## clean (100) surface of silicon with p(2×2) ordering of buckled dimers, surface Si atom (bonded to 3 Si, and to N of the adsorbate; 0.4 Å below the adsorbate-free surface's top heavy atom) beside intact adsorbed pyridine, areal coverage of 0.85 per square nanometer
r2SCAN on r2SCAN+rVV10 geometries results
Bader charge of Si (ground state): 0.32 e
Bader charge of Si (with the core hole, counting its charge): -0.49 e

## the gas-phase reaction Si(nBu)F3 → SiHF3 + C4H8, C4H8: 1-butene
transition-state theory on PBE0-D3(BJ) results
remark: not checked against measurements
log10 of the high-pressure rate constant in s⁻¹ (200 °C): -22.4
log10 of the high-pressure rate constant in s⁻¹ (300 °C): -16.2
log10 of the high-pressure rate constant in s⁻¹ (400 °C): -11.8

## gas-phase reaction SnMe2F2 → SnMe2F + F
PBE0-D3(BJ) results
Sn-F distance to the leaving ligand in the reactant: 1.925 Å
total Wiberg-Mayer bond order to the leaving ligand: 0.59
relaxed force constant of the bond that breaks: 357 N/m
Bader charge on the leaving ligand in the reactant: -0.75 e
electronic dissociation energy to unrelaxed fragments: 516 kJ/mol

## F-43m GaAs host with beryllium incorporated at 3.7% of the gallium lattice positions (8.1×10²⁰ cm⁻³), neutral dopants on a regular lattice, r2SCAN cell of the dopant-free crystal
r2SCAN results
remark: the same calculation in HSE06 missed its lab check
change from spin-orbit coupling in the optical effective mass (undoped host with as many holes in rigid bands): 23 %